Compound  Symmetry  Case  Method  Remark  Result
YB4  P4/mbm  Lu substituting for Y, 1 in 8  r2SCAN+SOC  -  substitution energy 0.36 eV
hexagonal intermetallic ScInAl  P-6m2, #187  (11-20) facet, 11.6 Å thick film  HSE  doubtful: it includes the strain energy of another functional's geometry  surface energy 0.89 J/m²
orthorhombic calcium copper platinum oxide (CaCuPtO4)  Imma, #74  -  SOGGA11  -  largest spin moment on one atom 0.574 μB
orthorhombic zirconium nickel boride (ZrNiB4)  Cmmm, #65  Pt incorporated on the Ni sublattice (Pt(Ni)), 1 in every 4 substituted  r²SCAN  -  density of states within about 0.4 eV of the Fermi level 0.283 states/eV per atom
rhombohedral intermetallic Ca2RhPt3  R-3m, #166  neutral vacancy on the Rh sublattice (V(Rh)), 24 atoms/cell  r2SCAN+D3(BJ)-ATM  -  density of states within about 0.4 eV of the Fermi level 0.511 states/eV per atom
HgP2  Pna21  (100) surface, 9.8 Å film  r²SCAN  -  electron affinity 3.56 eV
WMoS2Te2  -  ultrathin sheet  HSE  -  calculated widest gap near the Fermi level 1.567 eV; calculated gap between filled and empty levels 1.567 eV
orthorhombic titanium molybdenum germanide (Ti2MoGe6)  C222, #21  (001) facet, 6.7 Å thick film  HSE12  -  density of states within about 0.2 eV of the Fermi level 0.477 states/eV per atom
sinoite (Si2N2O)  -  -  HLE17  -  calculated widest gap near the Fermi level 5.961 eV; calculated gap between filled and empty levels 5.961 eV
Zr4GeC2As  P-6m2  (11-20) surface, 6.7 Å film  r²SCAN  -  work function 3.22 eV
Mg2Co2Ge  C2/m  As substituting for Ge, 1 in 6  GGA-PBEsol  -  density of states within about 0.4 eV of the Fermi level 0.676 states/eV per atom
cubic intermetallic ScIrCoIn  F-43m, #216  (110) facet, 8.9 Å thick film  PBEsol+DMFT  -  largest lasting moment of a d shell in the paramagnet 0.641 μB; largest instantaneous moment of a d shell 1.511 μB; mass enhancement of the quasiparticles 1.638